* V5FeC2 (space group Pmn21): r2SCAN average DOS within approximately ±0.4 eV of the Fermi level 0.879 states/eV per atom, E<sub>mix</sub> (ref. V<sub>3</sub>C and Fe<sub>3</sub>C, both Pnma) 42.37 meV/atom
* Hf<sub>3</sub>GaC<sub>2</sub> (space group P6<sub>3</sub>/mmc), neutral antisite Ga on the Hf sublattice (Ga<sub>Hf</sub>) (6-fold site), 36-atom supercell, elemental reference states: MACE-MPA-0 (machine-learned potential) defect formation energy 5.36 eV
* InGaNSb (space group Pmn2<sub>1</sub>), (100) surface plane, 7.6 Å thick layer: HSE06 VBM depth below vacuum 5.27 eV
* Nb<sub>2</sub>WS<sub>5</sub>Se (space group Cm), 2D sheet, layer number N = 1: r2SCAN+D3(BJ) average DOS within approximately ±0.2 eV of the Fermi level 0.625 states/eV per atom